| crystal | space group | functional | result |
|---|---|---|---|
| BiPaSi₂O₈ | I4̄m2, tetragonal | r²SCAN | nearest neighbours (Si–O) 1.63 Å; nearest neighbours (Pa–O) 2.28 Å; nearest neighbours (Bi–O) 2.35 Å |
| K₂Na₃TlBr₆ | C2/m, monoclinic | r2SCAN+rVV10 | nearest neighbours (Na–Br) 2.97 Å; nearest neighbours (K–Br) 3.23 Å; nearest neighbours (Tl–Br) 3.26 Å |
| Ca₂LaAu₆ | P6/mmm, hexagonal | r²SCAN | nearest neighbours (Au–Au) 2.70 Å; nearest neighbours (Ca–Au) 3.27 Å; nearest neighbours (La–Au) 3.28 Å |
| Li2NbO3 | C2/m | r²SCAN | nearest neighbours (Nb–O) 1.97 Å; nearest neighbours (Li–O) 2.03 Å |
| Y₃Ir₂In | P4/mmm, tetragonal | r²SCAN | nearest neighbours (Y–Ir) 2.93 Å; nearest neighbours (Y–In) 3.37 Å |
| RhTe₆Br₃ | R3̄c, rhombohedral | r2SCAN+rVV10 | nearest neighbours (Rh–Te) 2.68 Å; nearest neighbours (Te–Br) 2.93 Å |
| RhF₃ | C2/c, monoclinic | r²SCAN | nearest neighbours (Rh–F) 1.97 Å |
| Li4MnNb2WO12 | P1 | r2SCAN+U | nearest neighbours (W–O) 1.81 Å; nearest neighbours (Nb–O) 1.86 Å; nearest neighbours (Mn–O) 1.90 Å; nearest neighbours (Li–O) 1.94 Å |
| Ba₂SrCaPt | P4/mmm, tetragonal | r²SCAN | nearest neighbours (Ca–Pt) 2.91 Å; nearest neighbours (Ba–Pt) 3.14 Å; nearest neighbours (Ba–Sr) 4.29 Å |
| ordered AgTe₀.₅S₀.₅ | Cm, monoclinic | r2SCAN+rVV10 | nearest neighbours (Ag–S) 2.43 Å; nearest neighbours (Te–S) 2.48 Å |
| MgRh2Zn2 | C2/m | r²SCAN | nearest neighbours (Zn–Zn) 2.46 Å; nearest neighbours (Rh–Zn) 2.55 Å; nearest neighbours (Mg–Rh) 2.67 Å |
| IrCuZn₂ | Cmmm, orthorhombic | r²SCAN | nearest neighbours (Cu–Zn) 2.58 Å; nearest neighbours (Ir–Zn) 2.58 Å |
| K₃PaSe₄ | Cmmm, orthorhombic | r2SCAN+rVV10 | nearest neighbours (Pa–Se) 2.69 Å; nearest neighbours (K–Se) 3.19 Å |
| Cu₆GeWSe₈ | P6₃mc, hexagonal | r²SCAN | nearest neighbours (Cu–Se) 2.40 Å; nearest neighbours (Ge–Se) 2.40 Å; nearest neighbours (W–Se) 2.40 Å |
| C₃H₁₀N₁₀O₂ | P1̄, triclinic | r2SCAN+rVV10 | nearest neighbours (H–N) 1.01 Å; nearest neighbours (C–H) 1.09 Å; nearest neighbours (O–N) 1.25 Å; nearest neighbours (N–N) 1.30 Å; nearest neighbours (C–N) 1.32 Å |
| TaNb₂Mo₃ | P4/mmm, tetragonal | r²SCAN | nearest neighbours (Nb–Mo) 2.78 Å; nearest neighbours (Ta–Mo) 2.79 Å |